Calculated properties

At the r2SCAN ΔSCF on r2SCAN+rVV10 geometries level, a surface Hf atom (bonded to 6 O and H; 1.1 Å below the adsorbate-free surface's top heavy atom) beside reacted B2H6 (rearranged) on hydroxyl-covered monoclinic HfO2(001) with a bridging OH density of 7.6 × 10¹⁴ cm⁻² (θ = 0.95 nm⁻²) (remark: its lab check passed, but had no case like this; its calibration, in a metal, may not carry over; other products may be lower; less sure for a transition metal in a compound) shows a core-level Hf 4f7/2 binding energy (from the vacuum level of the adsorbate-free surface, calibrated to one measured line) of 21.66 eV.